Within DFT-LDA, a neutral Sn-on-In antisite (Sn_In) in In2Ga2SnO8 [No. 12] (39-atom cell, from the pure elements) (remark: doubtful: it includes the strain energy of another functional's geometry) is found to have an E_form of 0.51 eV.

Within PBEsol+D3(BJ), a neutral missing Sb atom (v_Sb) (site 3 of 3) in ordered GaP0.125As0.5Sb0.375 [No. 8] (32-atom cell, from the pure elements) (remark: doubtful: it includes the strain energy of another functional's geometry) is found to have an E_form of 2.76 eV.

Within DFT (PBEsol), a neutral missing K atom (v_K) in KMnF2Cl2 [No. 12] (24-atom cell, from the pure elements) (remark: not the ground state) is found to have an E_form of 4.36 eV.

A neutral missing Rh atom (v_Rh) in La4Rh3 [No. 220] (28-atom cell, Rh-rich) was studied in r²SCAN+SOC (remark: doubtful: it includes the strain energy of another functional's geometry), where its E_form equals 1.23 eV.

A neutral missing Sc atom (v_Sc) (site 1 of 3) in Sc5N4 [No. 166] (36-atom cell, N-rich) was studied in SevenNet-0 (machine-learned potential), where its E_form equals 2.49 eV.

A neutral missing As atom (v_As) in cadmium silicon arsenide [No. 115] (32-atom cell, from the pure elements) was studied in r²SCAN+SOC (remark: doubtful: it includes the strain energy of another functional's geometry), where its E_form equals 1.23 eV.

A neutral Rh-on-Hf antisite (Rh_Hf) in HfTiMnRh [No. 99] (32-atom cell, from the pure elements) was studied in HSE06 hybrid DFT (remark: doubtful: it includes the strain energy of another functional's geometry), where its E_form equals 1.79 eV.

A neutral missing B atom (v_B) in B4PAsSb2 [No. 121] (32-atom cell, from the pure elements) was studied in MS0 (remark: doubtful: it includes the strain energy of another functional's geometry), where its E_form equals 1.79 eV.

A neutral Bi-on-Mg antisite in Mg2BiO4 [I41/amd] (28-atom cell, from the pure elements) was studied in DFT (PBEsol), where its E_form equals 3.87 eV.

Within r²SCAN+D3(BJ)-ATM, a neutral missing Ga atom (v_Ga) (site 3 of 3) in Ca2ZnGa4Al3 [No. 115] (30-atom cell, from the pure elements) (remark: doubtful: it includes the strain energy of another functional's geometry) is found to have an E_form of 1.70 eV.

A neutral missing Pt atom (v_Pt) (site 4 of 4) in Pt9CuIn2 [No. 123] (24-atom cell, from the pure elements) was studied in r2SCAN meta-GGA, where its E_form equals 0.92 eV.

Within r2SCAN meta-GGA, a neutral missing Al atom (v_Al) in ordered Sc1.5Al0.5N [No. 194] (48-atom cell, from the pure elements) is found to have an E_form of 2.20 eV.

A neutral Au vacancy in Zr4AuN3 [P63/mmc] (48-atom cell, from the pure elements) was studied in PET-OMat-S (machine-learned potential), where its E_form equals 1.52 eV.

A neutral missing Ti atom (v_Ti) (site 3 of 3) in Ti3Nb2CN4 [No. 107] (50-atom cell, from the pure elements) was studied in r2SCAN meta-GGA (remark: doubtful), where its E_form equals 2.66 eV.

A neutral missing Co atom (v_Co) in HfCo2P2 [No. 164] (30-atom cell, from the pure elements) was studied in PET-OMat-S (machine-learned potential), where its E_form equals 1.41 eV.

A neutral missing S atom (v_S) (site 2 of 2) in ZrSSe [No. 31] (24-atom cell, from the pure elements) was studied in SOGGA (remark: doubtful: it includes the strain energy of another functional's geometry), where its E_form equals 3.61 eV.